At the PET-OMat-S (machine-learned potential) level, ordered In0.75Ga0.25P [R3m] shows a ΔEf of -0.25 eV atom⁻¹.

According to PBEsol+D3(BJ), CuPbSb [P213] has a ΔEf of 0.12 eV atom⁻¹.

According to DFT-PBEsol, La2Pd3Ge [R-3m] has a ΔEf of -0.82 eV atom⁻¹.

According to TM, ScInGaAl [Pmmm] has a ΔEf of -0.43 eV atom⁻¹.

At the DFT (r2SCAN) level, BaCdO2 [P3121] shows a ΔEf of -1.99 eV atom⁻¹.

According to DFT (LDA), Mg3Hf5ZrIn3 [P-1] (remark: doubtful: it includes the strain energy of another functional's geometry) has a ΔEf of -0.10 eV atom⁻¹.

At the PET-MAD-S 1.6 (machine-learned potential) level, Rb2Na2TiTe4 [C222] shows a ΔEf of -1.12 eV atom⁻¹.

At the PET-OMAD-S (machine-learned potential) level, K2SCl4I2 [I4/m] shows a ΔEf of -0.94 eV atom⁻¹.